Simulation summary

GGA-PBEsol gives a neutral O interstitial in Ti2FeIr [Fm-3m] (32-atom cell) a density of states within about 0.4 eV of the Fermi energy of 0.682 states/eV per atom, a spin polarisation of the electronic states near the Fermi level of 30.89 %, a net spin magnetisation per cell of 4.832 Bohr magnetons and a maximum local spin moment of 1.101 Bohr magnetons.
optPBE-vdW predicts that V_{In}⁰ (site 1 of 4) in monoclinic In₇As₂Sb₅ [C2/m] (simulation box of 42 atoms) has a density of states within about 0.4 eV of the Fermi energy of 0.437 states/eV per atom.
GGA-PBEsol gives a neutral Al vacancy in LaYGa2Al2 [P-3m1] (24-atom cell) a density of states within about 0.4 eV of the Fermi energy of 0.679 states/eV per atom.
HISS gives V_{Cu}⁰ (6-fold site) in rhombohedral Cu₂ZnO₄ [R3m] (simulation box of 28 atoms) a density of states within about 0.4 eV of the Fermi energy of 0.178 states/eV per atom.
mBEEF predicts that Si_{Al} (site 5 of 5) in rhombohedral TiNiAl₅ [R3m] (substituted fraction x = 1/20) has a density of states within about 0.4 eV of the Fermi energy of 0.465 states/eV per atom.
r²SCAN gives Cu_{Ag} (next to 12 Ag) in monoclinic ZrAg₅ [C2/m] (substituted fraction x = 1/30) a density of states within about 0.4 eV of the Fermi energy of 0.426 states/eV per atom.
optB88-vdW gives TaMoS3Te [Imm2] a density of states within about 0.4 eV of the Fermi energy of 0.332 states/eV per atom.
HSE12 predicts that Cd_{Ni} in tetragonal Ni₂B [I4/mcm] (substituted fraction x = 1/16) has a density of states within about 0.4 eV of the Fermi energy of 0.304 states/eV per atom.
optPBE-vdW predicts that Ga_{Au} (13-fold site) in tetragonal Ni₃Au₄ [I4/mmm] (substituted fraction x = 1/20) has a density of states within about 0.4 eV of the Fermi energy of 1.125 states/eV per atom, a net spin magnetisation per cell of 3.617 Bohr magnetons and a maximum local spin moment of 0.410 Bohr magnetons.
HSE12s gives Ni_{Pt}⁰ (next to 3 In, 4 La, 1 Ni and 3 Pt) in trigonal La₂Pt₃NiIn₂ [P3m1] (simulation box of 32 atoms) a density of states within about 0.4 eV of the Fermi energy of 0.436 states/eV per atom.
GGA-PBEsol predicts that Ti7Co6 [R-3m] has a density of states within about 0.4 eV of the Fermi energy of 1.111 states/eV per atom.
OFR2 predicts that Se_{Br} in tetragonal Cs₂TaBrI₅ [I4mm] (substituted fraction x = 1/4) has a density of states within about 0.4 eV of the Fermi energy of 0.669 states/eV per atom.